Compound	System	Theory	Remark	Result
Ru (0001), bare	reaction Hf(OtBu)4 → Hf(OtBu)3* + OtBu* (Hf(OtBu)4 = tetrakis(tert-butoxo)hafnium) at a full inhibitor layer of acetylacetone (enol) (bound by Hacac → C5H7O2* + ½ H2; 2.5 per nm²), less one molecule per cell,, in-plane cell area 1.57 nm², pressure of the gas 10 Pa	transition-state theory on optB88-vdW//r²SCAN+rVV10	not checked against measurements; from a constrained structure, not a true saddle; with estimated vibrations	log10(k/s⁻¹) from the adsorbed state at 250 °C -1.0
amorphous SiO2 film surface with an areal OH density of 4.1/nm²	reaction O-H* + RuCpEt(CO)2 → O-Ru(C5H5)(CO)2* + C2H6 (RuCpEt(CO)2 = dicarbonyl(cyclopentadienyl)(ethyl)ruthenium) at a full inhibitor layer of (dimethylamino)trimethylsilane (bound by SiMe3(NMe2) + H* → SiC3H9* + C2H7N; 2.8 per nm²), in-plane cell area 1.45 nm², pressure of the gas 10 Pa	transition-state theory on ωB97M-V//r²SCAN+rVV10	not checked against measurements; from a constrained structure, not a true saddle; one patch of a glass that a learned potential made; the slab has a lower form; with estimated vibrations	log10(k/s⁻¹) from the adsorbed state at 250 °C -21.2
β-Si3N4(0001) with mixed OH/NH termination (6.0 and 6.0 groups per nm², respectively)	reaction O-[C3H9Si]* + HfCl4 → O-HfCl3* + [C3H9Si]Cl at a full inhibitor layer of (dimethylamino)trimethylsilane (bound by SiMe3(NMe2) + H* → SiC3H9* + C2H7N; 2.0 per nm²), less one molecule per cell,, in-plane cell area 1.50 nm², pressure of the gas 10 Pa	transition-state theory on rev-vdW-DF2//r²SCAN+rVV10	not checked against measurements; the slab has a lower form; with estimated vibrations	log10(k/s⁻¹) from the adsorbed state at 250 °C -19.8
amorphous Al2O3 film surface with an areal OH density of 7.2/nm²	reaction O-H* + AlMe2(OiPr) → O-AlMe2* + iPrOH (AlMe2(OiPr) = isopropoxodimethylaluminium) at a full inhibitor layer of aniline (bound by aniline + OH* → C6H6N* + H2O; 4.5 per nm²), in-plane cell area 1.11 nm², pressure of the gas 10 Pa	transition-state theory on rev-vdW-DF2//r²SCAN+rVV10	not checked against measurements; a higher saddle may lie on the way; one patch of a glass that a learned potential made; the slab has a lower form; with estimated vibrations	log10(k/s⁻¹) from the adsorbed state at 250 °C -19.0
amorphous TiO2 with 4.1 OH per nm², carrying the product of Ru(dmbd)(CO)3 → Ru(dmbd)(CO)2* + CO	reaction Ru(dmbd)(CO)2* + H2 → RuH(CO)2(dmbd·H)* (and then RuC8H12O2 leaves to the gas), 1.46 nm² cell, gas at 10 Pa	transition-state theory on HSE06-D3(BJ)//r²SCAN+rVV10	not checked against measurements; a lower path may exist; one patch of a glass that a learned potential made; the saddle may be that of another motion	log10(k/s⁻¹) from the adsorbed state at 250 °C 5.1
W (110), bare	reaction HfCp(NMe2)3 → Hf(C5H5)(NMe2)2* + NMe2* (HfCp(NMe2)3 = (cyclopentadienyl)tris(dimethylamido)hafnium) at a full inhibitor layer of pyridine (bound by pyridine → C5H4N* + ½ H2; 4.7 per nm²), less one molecule per cell,, in-plane cell area 1.48 nm², pressure of the gas 10 Pa	transition-state theory on optB88-vdW//r²SCAN+rVV10	not checked against measurements; a structure isn't fully relaxed; from a constrained structure, not a true saddle; the inhibitors move aside, over an unknown barrier; with estimated vibrations	log10(k/s⁻¹) from the adsorbed state at 250 °C -24.2
Cu (111), bare	reaction [C8H20NSi]* + HfCp(NMe2)3 → NMe2* + [C8H20NSi]Hf(C5H5)(NMe2)2* (HfCp(NMe2)3 = (cyclopentadienyl)tris(dimethylamido)hafnium) at a full inhibitor layer of butyl(dimethylamino)dimethylsilane (bound by SiMe2(nBu)(NMe2) → SiC8H20N* + ½ H2; 1.3 per nm²), in-plane cell area 1.48 nm², pressure of the gas 10 Pa	transition-state theory on rev-vdW-DF2//r²SCAN+rVV10	not checked against measurements; a structure isn't fully relaxed; from a constrained structure, not a true saddle; with estimated vibrations	log10(k/s⁻¹) from the adsorbed state at 250 °C -13.6
TiN(100) (clean surface)	reaction Mo(C6H6)2 → C12H11Mo* + H* (by C-H scission, on the surface's metal atoms) at a full inhibitor layer of acetylacetone (enol) (bound by Hacac → C5H7O2* + ½ H2; 3.4 per nm²), in-plane cell area 1.78 nm², pressure of the gas 10 Pa	transition-state theory on rev-vdW-DF2//r²SCAN+rVV10	not checked against measurements; from a constrained structure, not a true saddle; its electronic state is in doubt; with estimated vibrations	log10(k/s⁻¹) from the adsorbed state at 250 °C -38.0
bare Mo(110)	reaction [O]* + MoCl5 → Cl* + [O]MoCl4* at a full inhibitor layer of pivalic acid (bound by tBuCOOH → C5H9O* + O* + ½ H2; 2.6 per nm²), 1.54 nm² cell, gas at 10 Pa	transition-state theory on rev-vdW-DF2//r²SCAN+rVV10	not checked against measurements; from a constrained structure, not a true saddle; the adsorbed precursor is ionized, so this holds only at about one per cell; the rate leaves out the wait in a deeper state, so may be far too fast; the top may be a constrained point on the way into the layer; with estimated vibrations	log10(k/s⁻¹) from the adsorbed state at 400 °C 8.5
amorphous HfO2 film surface with an areal OH density of 6.7/nm²	reaction O-H* + HfCl4 → O-HfCl3* + HCl at a full inhibitor layer of ethanol (bound by EtOH + OH* → C2H5O* + H2O; 5.9 per nm²), less one molecule per cell,, in-plane cell area 1.19 nm², pressure of the gas 10 Pa	transition-state theory on ωB97M-V//r²SCAN+rVV10	not checked against measurements; one patch of a glass that a learned potential made; with estimated vibrations	log10(k/s⁻¹) from the adsorbed state at 250 °C 2.8
amorphous Ta2O5 film surface with an areal OH density of 4.7/nm²	reaction O-H* + Mo(NtBu)2(NMe2)2 → O-Mo(NtBu)(NHtBu)(NMe2)2* (Mo(NtBu)2(NMe2)2 = bis(tert-butylimido)bis(dimethylamido)molybdenum), in-plane cell area 1.27 nm², pressure of the gas 10 Pa	transition-state theory on HSE06-D3(BJ)//r²SCAN+rVV10	r2SCAN+rVV10 missed its lab check on sticking probabilities; a lower, reacted state exists; crowded by its periodic images; one patch of a glass that a learned potential made; the slab has a lower form; with estimated vibrations	log10(k/s⁻¹) from the adsorbed state at 250 °C 6.4
Cu2O(100) with 5.6 bridging OH per nm² (a model of copper's native oxide)	reaction Zr(NMe2)4 → Zr(NMe2)3* + NMe2* (with further changes of bonds; Zr(NMe2)4 = tetrakis(dimethylamido)zirconium), 1.43 nm² cell, gas at 10 Pa	transition-state theory on rev-vdW-DF2//r²SCAN+rVV10	this method missed its lab check on sticking probabilities; crowded by its periodic images; includes a rearrangement of the surface; the saddle may be that of another motion; with estimated vibrations	log10(k/s⁻¹) from the adsorbed state at 250 °C 7.4
amorphous InGaZnO4 film surface with an areal OH density of 6.9/nm²	reaction HfCl4 → HfCl4* (between the inhibitors) at a full inhibitor layer of (dimethylamino)trimethylsilane (bound by SiMe3(NMe2) + H* → SiC3H9* + C2H7N; 3.4 per nm²), less one molecule per cell,, in-plane cell area 1.16 nm², pressure of the gas 10 Pa	transition-state theory on optB88-vdW//r²SCAN+rVV10	not checked against measurements; from a constrained structure, not a true saddle; one patch of a glass that a learned potential made; the slab has a lower form; the top may be a constrained point on the way into the layer; with estimated vibrations	log10(k/s⁻¹) from the adsorbed state at 250 °C 8.5